First-principles data

Calculations on Ru(C2H5)Cl(CO)3 on the (0001) surface of ruthenium with rev-vdW-DF2 (remark: a ligand is bound by another atom than usual) yield a shortest bond from adsorbate Ru to surface Ru of 2.65 Å, a shortest C-Ru distance (adsorbate C, surface Ru) of 2.07 Å, a shortest Cl-Ru distance (adsorbate Cl, surface Ru) of 2.42 Å, a length of the longest Ru-C bond within the adsorbed species of 2.17 Å, a C–C bond length in the adsorbate of 1.51 Å and a length of the longest C-O bond within the adsorbed species of 1.24 Å.